Ga4NAs2Sb (R3m) was studied in vdW-DF2, where its density of states within about 0.2 eV of the Fermi level equals 0.136 states/eV per atom.
tetragonal Al5Mn2Mo (I4/mmm, No. 139) was studied in HSEsol, where its density of states within about 0.2 eV of the Fermi level equals 0.311 states/eV per atom, its spin polarisation near the Fermi level equals -4.26 % and its largest spin moment on one atom equals 3.543 μB.
Within HLE17, tetragonal Al2CoFe (P4/mmm, No. 123) (remark: doubtful) is found to have a density of states within about 0.2 eV of the Fermi level of 0.584 states/eV per atom, a mean Fermi velocity of 3.416 10⁵ m/s, a spin polarisation near the Fermi level of -54.38 % and a largest spin moment on one atom of 1.835 μB.
Within HSE06, FeIr3 (P63/mmc) (remark: not the ground state) is found to have a density of states within about 0.2 eV of the Fermi level of 0.589 states/eV per atom, a spin polarisation near the Fermi level of 18.02 % and a largest spin moment on one atom of 3.570 μB.